crystal  symmetry  system  theory  energy relative to the Pm order with 22% unlike pairs [meV/atom]
Ge4SSe2Te  Pm  ordered Pm structure with 67% unlike-atom pairs  rev-vdW-DF2  0.756